First-principles data

a-GaZnO (Ga:Zn = 2:1), O atom (neighbours Ga at 1.88 Å (which has 4 O), Ga at 1.91 Å (4 O), Zn at 1.93 Å (3 O); 2.98 Å from the defect) at an O vacancy (charge +2; the missing O was bonded to 2 Ga and 1 Zn; nearest metals Zn at 2.6 Å, Zn at 3.0 Å, Ga at 3.1 Å, Ga at 3.2 Å and Ga at 3.6 Å) | r2SCAN with a full core hole (remark: such values missed their lab check; a learned potential made the glass) | O K-edge absorption onset shift relative to the same atom without the defect 0.40 eV | O K-edge absorption centroid shift relative to the same atom without the defect -0.02 eV
amorphous InGaZnO4 (cooled at 270 K/ps), O atom (of a hydroxyl; neighbours Zn at 2.04 Å (which has 5 O), In at 2.22 Å (6 O); H at 0.972 Å; 0.97 Å from the defect) at interstitial H (charge +1; as a hydroxyl; nearest metals Zn at 2.5 Å, Ga at 2.6 Å, In at 2.6 Å, Zn at 2.9 Å and In at 3.1 Å) | LAK with a full core hole on r2SCAN geometries (remark: such values missed their lab check; a learned potential made the glass) | O K-edge absorption onset shift relative to the same atom without the defect 1.27 eV | O K-edge absorption centroid shift relative to the same atom without the defect 0.86 eV
amorphous In-Ga-Zn oxide (In:Ga:Zn = 1:1:2), O atom (neighbours Ga at 1.85 Å (which has 4 O), Ga at 1.87 Å (4 O), Zn at 1.89 Å (4 O); 3.71 Å from the defect) at an O vacancy (charge 0; the missing O was bonded to 2 Ga and 1 Zn; nearest metals Zn at 1.5 Å, Ga at 1.8 Å, Ga at 2.1 Å, Zn at 3.1 Å and Zn at 3.3 Å) | r2SCAN with half a core hole (remark: such values missed their lab check; a learned potential made the glass; includes a lasting rearrangement of the glass) | O K-edge absorption onset shift relative to the same atom without the defect -0.17 eV | O K-edge absorption centroid shift relative to the same atom without the defect 0.37 eV
amorphous In-Ga oxide (In:Ga = 1:2), O atom (neighbours Ga at 1.85 Å (which has 4 O), Ga at 1.90 Å (3 O), Ga at 1.93 Å (4 O); 2.2 Å from the defect) at an O vacancy (charge 0; the missing O was bonded to 4 Ga; nearest metals Ga at 1.8 Å, Ga at 2.1 Å, Ga at 2.3 Å, Ga at 2.3 Å and Ga at 3.2 Å) | LAK with a full core hole on r2SCAN geometries (remark: such values missed their lab check; a learned potential made the glass) | O K-edge absorption onset shift relative to the same atom without the defect 0.05 eV | O K-edge absorption centroid shift relative to the same atom without the defect -0.13 eV
amorphous InGaZnO_x (In/Ga/Zn molar ratio 3/1/2), O atom (of a hydroxyl; neighbours In at 2.14 Å (which has 6 O), In at 2.31 Å (6 O), In at 2.46 Å (6 O); H at 0.977 Å; 0.98 Å from the defect) at interstitial H (charge +1; as a hydroxyl; nearest metals In at 2.6 Å, In at 2.7 Å, In at 2.8 Å, Ga at 2.8 Å and In at 2.9 Å) | r2SCAN with a full core hole (remark: such values missed their lab check; a learned potential made the glass) | O K-edge absorption onset shift relative to the same atom without the defect 2.07 eV | O K-edge absorption centroid shift relative to the same atom without the defect 1.09 eV
a-GaZnO (Ga:Zn = 1:5), O atom (of those within 4 Å) whose 1s level changes most at an O vacancy (charge +2) | r2SCAN with a full core hole (remark: such values missed their lab check; a learned potential made the glass; some sites include a lasting rearrangement of the glass) | edge-onset shift ΔE in the O K-edge absorption spectrum versus the same atom in the defect-free host, highest of 29 sites 0.43 eV | 1σ spread in the O K-edge onset shift across 29 sites 0.38 eV | O K-edge onset shift relative to the same atom without the defect, averaged over the 5 sites bonded to 1 Ga and 2 Zn -0.32 eV | O K-edge onset shift relative to the same atom without the defect, averaged over the 12 sites bonded to 1 Ga and 3 Zn -0.22 eV | mean change in the O K-edge absorption threshold of each atom on introducing the defect, over the 3 O atoms bonded to 3 Zn -0.53 eV | mean change in the O K-edge absorption threshold of each atom on introducing the defect, over the 7 O atoms bonded to 4 Zn -0.01 eV
a-InGaO (In:Ga = 1:1), O atom (neighbours Ga at 1.99 Å (which has 5 O), In at 2.15 Å (5 O), In at 2.18 Å (6 O), In at 2.45 Å (5 O); 2.8 Å from the defect) at an O vacancy (charge +2; the missing O was bonded to 3 In; nearest metals In at 2.7 Å, In at 2.7 Å, Ga at 2.8 Å, In at 2.9 Å and In at 3.2 Å) | r2SCAN with half a core hole (remark: such values missed their lab check; a learned potential made the glass) | O K-edge absorption onset shift relative to the same atom without the defect -0.08 eV | O K-edge absorption centroid shift relative to the same atom without the defect -0.16 eV
amorphous InGaZnO_x (In/Ga/Zn molar ratio 2/1/1), O atom (neighbours Zn at 1.87 Å (which has 4 O), Ga at 1.95 Å (5 O), Zn at 2.07 Å (4 O), In at 2.28 Å (5 O); 2.17 Å from the defect) at an O vacancy (charge +2; the missing O was bonded to 1 In, 1 Ga and 2 Zn; nearest metals Zn at 1.9 Å, Ga at 2.0 Å, In at 2.0 Å, Zn at 2.7 Å and Zn at 3.7 Å) | r2SCAN with a full core hole (remark: such values missed their lab check; a learned potential made the glass; includes a lasting rearrangement of the glass) | O K-edge absorption onset shift relative to the same atom without the defect -0.90 eV | O K-edge absorption centroid shift relative to the same atom without the defect -0.22 eV
amorphous InGaZnO_x (In/Ga/Zn molar ratio 1/3/6), O atom (of a hydroxyl; neighbours Ga at 1.93 Å (which has 4 O), Zn at 2.09 Å (4 O); H at 0.971 Å; 0.97 Å from the defect) at interstitial H (charge +1; as a hydroxyl; nearest metals Ga at 2.5 Å, Zn at 2.6 Å, In at 3.0 Å, Zn at 3.0 Å and Zn at 3.1 Å) | r2SCAN with half a core hole (remark: such values missed their lab check; a learned potential made the glass) | O K-edge absorption onset shift relative to the same atom without the defect 2.14 eV | O K-edge absorption centroid shift relative to the same atom without the defect 1.31 eV
a-InGaO (In:Ga = 1:5), O atom (neighbours Ga at 1.82 Å (which has 4 O), Ga at 1.85 Å (4 O), Ga at 1.91 Å (4 O); 2.44 Å from the defect) at an O vacancy (charge +2; the missing O was bonded to 3 Ga; nearest metals Ga at 2.1 Å, Ga at 2.4 Å, Ga at 3.0 Å, Ga at 3.1 Å and Ga at 3.6 Å) | LAK with a full core hole on r2SCAN geometries (remark: such values missed their lab check; a learned potential made the glass; includes a lasting rearrangement of the glass) | O K-edge absorption onset shift relative to the same atom without the defect 0.38 eV | O K-edge absorption centroid shift relative to the same atom without the defect -0.19 eV
amorphous InGaZnO_x (In/Ga/Zn molar ratio 1/4/1), O atom (neighbours Ga at 1.92 Å (which has 4 O), In at 2.15 Å (5 O), Ga at 2.18 Å (5 O), In at 2.19 Å (5 O); 2.5 Å from the defect) at an O vacancy (charge +2; the missing O was bonded to 1 In and 2 Ga; nearest metals In at 2.2 Å, Ga at 2.7 Å, Ga at 2.8 Å, In at 3.3 Å and Ga at 3.5 Å) | r2SCAN with half a core hole (remark: such values missed their lab check; a learned potential made the glass) | O K-edge absorption onset shift relative to the same atom without the defect -0.70 eV | O K-edge absorption centroid shift relative to the same atom without the defect -0.19 eV
amorphous InGaZnO_x (In/Ga/Zn molar ratio 2/1/2), O atom (neighbours Ga at 1.89 Å (which has 5 O), Zn at 1.90 Å (4 O), Zn at 1.91 Å (5 O); 3.95 Å from the defect) at an O vacancy (charge 0; the missing O was bonded to 1 In and 3 Zn; nearest metals Zn at 1.5 Å, In at 1.9 Å, Zn at 2.3 Å, Zn at 2.5 Å and Zn at 3.7 Å) | r2SCAN with a full core hole (remark: such values missed their lab check; a learned potential made the glass) | O K-edge absorption onset shift relative to the same atom without the defect 0.12 eV | O K-edge absorption centroid shift relative to the same atom without the defect 0.42 eV
a-InZnO (In:Zn = 1:2), O atom (neighbours Zn at 2.00 Å (which has 3 O), Zn at 2.02 Å (4 O), In at 2.11 Å (4 O), In at 2.31 Å (6 O); 2.66 Å from the defect) at an O vacancy (charge 0; the missing O was bonded to 2 In and 2 Zn; nearest metals In at 1.8 Å, Zn at 1.8 Å, Zn at 2.5 Å, In at 2.7 Å and Zn at 3.1 Å) | LAK with a full core hole on r2SCAN geometries (remark: such values missed their lab check; a learned potential made the glass) | O K-edge absorption onset shift relative to the same atom without the defect -0.45 eV | O K-edge absorption centroid shift relative to the same atom without the defect -0.20 eV
amorphous InGaZnO_x (In/Ga/Zn molar ratio 5/1/6), O atom (of a hydroxyl; neighbours In at 2.12 Å (which has 5 O), In at 2.14 Å (5 O), In at 2.63 Å (6 O); H at 0.991 Å; 0.99 Å from the defect) at interstitial H (charge +1; as a hydroxyl; nearest metals Ga at 2.6 Å, In at 2.7 Å, In at 2.8 Å, In at 2.9 Å and Zn at 3.3 Å) | LAK with a full core hole on r2SCAN geometries (remark: such values missed their lab check; a learned potential made the glass) | O K-edge absorption onset shift relative to the same atom without the defect 2.30 eV | O K-edge absorption centroid shift relative to the same atom without the defect 1.32 eV
amorphous In-Ga-Zn oxide (In:Ga:Zn = 2:3:1), hydroxyl's O at interstitial H (charge +1) | r2SCAN with a full core hole (remark: such values missed their lab check; a learned potential made the glass; some sites aren't minima in HSE06; some sites include a lasting rearrangement of the glass) | mean change in the O K-edge absorption threshold of each atom on introducing the defect, over the 4 O atoms bonded to 2 Ga 1.72 eV | O K-edge onset shift relative to the same atom without the defect, averaged over the 3 sites bonded to 2 In and 1 Zn 2.00 eV | mean change in the O K-edge absorption threshold of each atom on introducing the defect, over the 6 O atoms bonded to 3 In 2.17 eV | O K-edge onset shift relative to the same atom without the defect, averaged over the 9 sites bonded to 1 In and 1 Ga 1.91 eV | O K-edge onset shift relative to the same atom without the defect, averaged over the 3 sites bonded to 1 In and 2 Ga 2.12 eV | mean O K-edge threshold shift with respect to the defect-free structure at the same site, 4 sites bonded to 1 In, 1 Ga and 1 Zn 1.89 eV
a-InGaO (In:Ga = 2:1), O atom (neighbours Ga at 1.89 Å (which has 4 O), Ga at 1.94 Å (4 O), In at 2.39 Å (6 O); 3.24 Å from the defect) at an O vacancy (charge 0; the missing O was bonded to 1 In and 2 Ga; nearest metals In at 1.7 Å, Ga at 1.8 Å, Ga at 2.5 Å, Ga at 3.3 Å and In at 3.4 Å) | LAK with a full core hole on r2SCAN geometries (remark: such values missed their lab check; a learned potential made the glass; includes a lasting rearrangement of the glass) | O K-edge absorption onset shift relative to the same atom without the defect 0.41 eV | O K-edge absorption centroid shift relative to the same atom without the defect -0.31 eV